Compound & Symmetry & System & Theory & Result \\
\hline
TiTaAl₂ & I4/mmm & - & PBE & density of electronic states g(E) within roughly 0.2 eV on either side of the Fermi level 0.629 states/eV per atom; mean Fermi speed 4.206 10⁵ m/s \\
W₃Ru & Pm3̄m & at the lattice parameters of W₃Ni & revPBE & calculated bandgap energy 0.00 eV \\